epsilon-Ag3Sn was studied in r2SCAN+rVV10, where its plasma frequency along the a axis equals 7.12 eV, its unscreened plasma frequency along b equals 6.43 eV, its ħω_p,c equals 6.09 eV and its largest principal plasma frequency equals 7.12 eV.
Cs4Pd (I4/mmm, No. 139) was studied in r2SCAN+rVV10, where its plasma frequency along the a axis equals 1.43 eV, its unscreened plasma frequency along b equals 1.43 eV, its ħω_p,c equals 1.70 eV and its largest principal plasma frequency equals 1.70 eV.
Within r2SCAN+rVV10, YBeGe2 (Cmcm, No. 63) is found to have a plasma frequency along the a axis of 5.28 eV, an unscreened plasma frequency along b of 2.30 eV, a ħω_p,c of 8.17 eV and a largest principal plasma frequency of 8.17 eV.
Within r2SCAN meta-GGA, KHfSb (P4/nmm, No. 129) is found to have a plasma frequency along the a axis of 1.95 eV, an unscreened plasma frequency along b of 1.95 eV and a ħω_p,c of 0.23 eV.